When the gas-phase reaction SiMe3Br → SiMe3 + Br is calculated with ωB97M-V//PBE0-D3(BJ), the bond dissociation enthalpy at 298 K is 421.2 kJ/mol, the Gibbs energy of reaction at 298 K and 1 bar is 380 kJ/mol, the Gibbs energy of reaction at 500 K and 1 bar is 352 kJ/mol and the Gibbs energy of reaction at 700 K and 1 bar is 324 kJ/mol.
When the gas-phase reaction InBr3(PMe3) → InBr3 + PMe3 is calculated with ωB97M(2)//PBE0-D3(BJ) (remark: this method missed its lab check), the bond dissociation enthalpy at 298 K is 137.2 kJ/mol.
When the gas-phase reaction AlF(OH)2 → Al(OH)2 + F is calculated with ωB97M-V//PBE0-D3(BJ) (remark: not checked against measurements), the bond dissociation enthalpy at 298 K is 657.3 kJ/mol, the Gibbs energy of reaction at 298 K and 1 bar is 618 kJ/mol, the Gibbs energy of reaction at 500 K and 1 bar is 590 kJ/mol and the Gibbs energy of reaction at 700 K and 1 bar is 563 kJ/mol.
When the gas-phase reaction AlMe2(NEt2) → AlMe(NEt2) + Me is calculated with CCSD(T)//PBE0-D3(BJ) (remark: not checked against measurements), the bond dissociation enthalpy at 298 K is 347.6 kJ/mol.
When the gas-phase reaction GaH → Ga + H is calculated with ωB97M-V//PBE0-D3(BJ) (remark: not checked against measurements), the bond dissociation enthalpy at 298 K is 274.3 kJ/mol, the Gibbs energy of reaction at 298 K and 1 bar is 249 kJ/mol, the Gibbs energy of reaction at 500 K and 1 bar is 231 kJ/mol and the Gibbs energy of reaction at 700 K and 1 bar is 212 kJ/mol.
When the gas-phase reaction TaF4(NEt2) → TaF3(NEt2) + F is calculated with ωB97M-V//PBE0-D3(BJ), the bond dissociation enthalpy at 298 K is 581.4 kJ/mol, the Gibbs energy of reaction at 298 K and 1 bar is 537 kJ/mol, the Gibbs energy of reaction at 500 K and 1 bar is 507 kJ/mol and the Gibbs energy of reaction at 700 K and 1 bar is 476 kJ/mol.
We ran r2SCAN-D4//PBE0-D3(BJ) on the gas-phase reaction SeMe(NCO) → SeMe + NCO (remark: not checked against measurements) and found that its bond dissociation enthalpy at 298 K is 246.6 kJ/mol.
When the gas-phase reaction BBr3(PH3) → BBr3 + PH3 is calculated with r2SCAN-D4//PBE0-D3(BJ) (remark: this method missed its lab check), the bond dissociation enthalpy at 298 K is 47.2 kJ/mol.
We ran CCSD(T)//PBE0-D3(BJ) on the gas-phase reaction PtMe2(PMe3)2 → PtMe(PMe3)2 + Me (remark: not checked against measurements) and found that its bond dissociation enthalpy at 298 K is 285.6 kJ/mol.
When the gas-phase reaction CoCl2(C2H4) → CoCl2 + C2H4 is calculated with CCSD(T)//PBE0-D3(BJ) (remark: a large T1 diagnostic), the bond dissociation enthalpy at 298 K is 49.1 kJ/mol.
When the gas-phase reaction RhCp(CO)(PH3) → RhCp(PH3) + CO is calculated with ωB97M-V//PBE0-D3(BJ) (remark: not checked against measurements; unsure, as CCSD(T) disagrees; a species has a lower, rearranged form), the bond dissociation enthalpy at 298 K is 217.4 kJ/mol, the Gibbs energy of reaction at 298 K and 1 bar is 167 kJ/mol, the Gibbs energy of reaction at 500 K and 1 bar is 133 kJ/mol and the Gibbs energy of reaction at 700 K and 1 bar is 99 kJ/mol.
When the gas-phase reaction GaH2I → GaHI + H is calculated with ωB97M-V//PBE0-D3(BJ) (remark: not checked against measurements), the bond dissociation enthalpy at 298 K is 320.6 kJ/mol, the Gibbs energy of reaction at 298 K and 1 bar is 285 kJ/mol, the Gibbs energy of reaction at 500 K and 1 bar is 260 kJ/mol and the Gibbs energy of reaction at 700 K and 1 bar is 234 kJ/mol.
When the gas-phase reaction BMe2(CF3) → BMe2 + CF3 is calculated with ωB97M(2)//PBE0-D3(BJ) (remark: not checked against measurements), the bond dissociation enthalpy at 298 K is 446.8 kJ/mol.
When the gas-phase reaction Sn(iPr)Cl3 → SnCl3 + iPr is calculated with CCSD(T)//PBE0-D3(BJ), the bond dissociation enthalpy at 298 K is 271.9 kJ/mol.
When the gas-phase reaction ScI2 → ScI + I is calculated with ωB97M(2)//PBE0-D3(BJ) (remark: not checked against measurements; a ground state's spin is unsure), the bond dissociation enthalpy at 298 K is 365.7 kJ/mol.
We ran PBE0-D3(BJ) on the gas-phase reaction SiPhCl3 → SiCl3 + Ph (remark: not checked against measurements) and found that its bond dissociation enthalpy at 298 K is 411.1 kJ/mol and its reaction entropy at 298 K and 1 bar is 180 J/(mol K).
When the gas-phase reaction TaF(OH)4 → TaF(OH)3 + OH is calculated with ωB97M-V//PBE0-D3(BJ) (remark: not checked against measurements), the bond dissociation enthalpy at 298 K is 478.5 kJ/mol, the Gibbs energy of reaction at 298 K and 1 bar is 424 kJ/mol, the Gibbs energy of reaction at 500 K and 1 bar is 385 kJ/mol and the Gibbs energy of reaction at 700 K and 1 bar is 347 kJ/mol.
When the gas-phase reaction TaF4(OSiMe3) → TaF4 + OSiMe3 is calculated with ωB97M-V//PBE0-D3(BJ) (remark: not checked against measurements), the bond dissociation enthalpy at 298 K is 517.7 kJ/mol, the Gibbs energy of reaction at 298 K and 1 bar is 467 kJ/mol, the Gibbs energy of reaction at 500 K and 1 bar is 430 kJ/mol and the Gibbs energy of reaction at 700 K and 1 bar is 392 kJ/mol.
We ran PBE0-D3(BJ) on the gas-phase reaction RuF → Ru + F (remark: not checked against measurements; spin-orbit coupling is treated only roughly) and found that its bond dissociation enthalpy at 298 K is 393.7 kJ/mol and its reaction entropy at 298 K and 1 bar is 105 J/(mol K).
When the gas-phase reaction InMe2(dmp) → InMe2 + dmp (dmp: 3-dimethylaminopropyl) is calculated with PBE0-D3(BJ) (remark: not checked against measurements), the bond dissociation enthalpy at 298 K is 302.5 kJ/mol and the reaction entropy at 298 K and 1 bar is 221 J/(mol K).
We ran CCSD(T)//PBE0-D3(BJ) on the gas-phase reaction ZnF(OH) → Zn(OH) + F and found that its bond dissociation enthalpy at 298 K is 518.6 kJ/mol.
We ran CCSD(T)//PBE0-D3(BJ) on the gas-phase reaction WF6(NMe3) → WF6 + NMe3 and found that its bond dissociation enthalpy at 298 K is 46.6 kJ/mol.
We ran ωB97M(2)//PBE0-D3(BJ) on the gas-phase reaction MoFCl4 → MoFCl3 + Cl and found that its bond dissociation enthalpy at 298 K is 208.5 kJ/mol.
When the gas-phase reaction SnCl2(py) → SnCl2 + pyridine (py: pyridine) is calculated with CCSD(T)//PBE0-D3(BJ) (remark: not checked against measurements), the bond dissociation enthalpy at 298 K is 97.5 kJ/mol.
When the gas-phase reaction Ru(CO)4(PMe3) → Ru(CO)4 + PMe3 is calculated with PBE0-D3(BJ) (remark: this method missed its lab check), the bond dissociation enthalpy at 298 K is 199.5 kJ/mol and the reaction entropy at 298 K and 1 bar is 184 J/(mol K).
We ran ωB97M(2)//PBE0-D3(BJ) on the gas-phase reaction W(NH2)5 → W(NH2)4 + NH2 (remark: not checked against measurements; a ground state's spin is unsure) and found that its bond dissociation enthalpy at 298 K is 335.3 kJ/mol.
We ran PBE0-D3(BJ) on the gas-phase reaction Sb(nPr)3 → Sb(nPr)2 + nPr and found that its bond dissociation enthalpy at 298 K is 229.8 kJ/mol and its reaction entropy at 298 K and 1 bar is 204 J/(mol K).
When the gas-phase reaction Hf(NEt2)(OMe)3 → Hf(OMe)3 + NEt2 is calculated with CCSD(T)//PBE0-D3(BJ) (remark: not checked against measurements), the bond dissociation enthalpy at 298 K is 378.4 kJ/mol.
When the gas-phase reaction InEt → In + Et is calculated with PBE0-D3(BJ) (remark: not checked against measurements; spin-orbit coupling is treated only roughly), the bond dissociation enthalpy at 298 K is 181.7 kJ/mol and the reaction entropy at 298 K and 1 bar is 123 J/(mol K).
When the gas-phase reaction BH2(NCO) → BH2 + NCO is calculated with PBE0-D3(BJ) (remark: not checked against measurements), the bond dissociation enthalpy at 298 K is 573.9 kJ/mol and the reaction entropy at 298 K and 1 bar is 145 J/(mol K).
When the gas-phase reaction Cu(hfac)2(OMe2) → Cu(hfac)2 + Me2O (hfac: hexafluoroacetylacetonato) is calculated with ωB97M-V//PBE0-D3(BJ) (remark: this method missed its lab check), the bond dissociation enthalpy at 298 K is 56.1 kJ/mol, the Gibbs energy of reaction at 298 K and 1 bar is 13 kJ/mol, the Gibbs energy of reaction at 500 K and 1 bar is -19 kJ/mol and the Gibbs energy of reaction at 700 K and 1 bar is -51 kJ/mol.
When the gas-phase reaction ZrCp(NMe2)3 → Zr(NMe2)3 + Cp is calculated with PBE0-D3(BJ) (remark: not checked against measurements), the bond dissociation enthalpy at 298 K is 391.7 kJ/mol and the reaction entropy at 298 K and 1 bar is 206 J/(mol K).